Computed values

r²SCAN+SOC predicts that a neutral titanium-on-aluminum antisite defect (Ti_Al) in Ti3Nb2Al2C3 in R-3m (periodic cell with 40 atoms) has a N(E) within ~0.4 eV of E_F of 0.401 states/eV per atom. PBEsol predicts that a substitutional iridium impurity at the aluminum site (Ir_Al) (next to 9 Al and 3 Mn) in gamma2-Mn5Al8 in R3m (1 in every 16 substituted) has a N(E) within ~0.4 eV of E_F of 0.649 states/eV per atom, a spin polarization around the Fermi energy of -7.98 %, a net μ_spin per cell of 2.522 Bohr magnetons and a highest spin moment of any atom of 0.961 Bohr magnetons. r2SCAN predicts that Pd2Ga3 in C2/m has a N(E) within ~0.4 eV of E_F of 0.253 states/eV per atom. TM predicts that Pd2BiTe3 in P-3m1 has a N(E) within ~0.4 eV of E_F of 0.499 states/eV per atom. HSE06 predicts that a neutral gold-on-rhodium antisite defect (Au_Rh) (11-fold site) in Ti3Rh4Au in R-3m (periodic cell with 32 atoms) has a N(E) within ~0.4 eV of E_F of 0.515 states/eV per atom. HSE06 gives a neutral missing oxygen atom (V_O) (next to 2 Ir) in pyrochlore Lu2Ir2O7 (periodic cell with 44 atoms) a N(E) within ~0.4 eV of E_F of 0.266 states/eV per atom. LDA predicts that Rh6SnPb in Cmmm has a N(E) within ~0.4 eV of E_F of 1.130 states/eV per atom. HISS predicts that a neutral missing scandium atom (V_Sc) in La2ScZrAs4 in P2/m (periodic cell with 32 atoms) has a N(E) within ~0.4 eV of E_F of 0.126 states/eV per atom. LDA gives a substitutional tin impurity at the silicon site (Sn_Si) in HfNi2Si2 in I4/mmm (1 in every 10 substituted) a N(E) within ~0.4 eV of E_F of 0.552 states/eV per atom. r2SCAN predicts that BaNi2Cu3 in Cmcm has a N(E) within ~0.4 eV of E_F of 0.714 states/eV per atom. HSE06 predicts that a substitutional aluminum impurity at the germanium site (Al_Ge) in ordered Sn0.4Ge0.2Si0.4 in C2/m (1 in every 6 substituted) has a N(E) within ~0.4 eV of E_F of 0.096 states/eV per atom. mBEEF gives Ti10Ga6C in P-31m a N(E) within ~0.4 eV of E_F of 0.871 states/eV per atom. r²SCAN+rVV10 gives Sc6FeRu8Sn3 in P-31m (large pair separation) a N(E) within ~0.4 eV of E_F of 0.563 states/eV per atom, a spin polarization around the Fermi energy of -4.02 %, a net μ_spin per cell of 5.095 Bohr magnetons and a highest spin moment of any atom of 2.812 Bohr magnetons. r²SCAN+rVV10 predicts that a neutral nickel-on-tin antisite defect (Ni_Sn) in ScPtNiSn in F-43m (periodic cell with 32 atoms) has a N(E) within ~0.4 eV of E_F of 0.587 states/eV per atom. PBEsol gives TaV5C6 in C2/m a N(E) within ~0.4 eV of E_F of 0.536 states/eV per atom. LDA gives Ga7AlN5As3 in P3m1 a N(E) within ~0.4 eV of E_F of 0.089 states/eV per atom.